Simulation summary

1. bare Ru(0001), surface Ru atom (bonded to 9 Ru, and to 2 C and Ru of the adsorbate; 0.2 Å above the adsorbate-free surface's top heavy atom) beside reacted RuCp2 (split into C10H9Ru (on Ru) and H (on Ru)), coverage 0.99 per nm²: r2SCAN ΔSCF on r2SCAN+rVV10 geometries (remark: its lab check passed, but had no case like this; other products may be lower) Ru 3d5/2 core-level binding energy relative to EF (calibrated against one experimental peak) 279.92 eV, Ru 3d5/2 core-level shift with respect to the substrate line -0.07 eV, Ru 3d5/2 initial-state shift vs. the substrate line -0.10 eV, final-state (screening) contribution to the Ru 3d5/2 binding energy shift from the substrate line 0.03 eV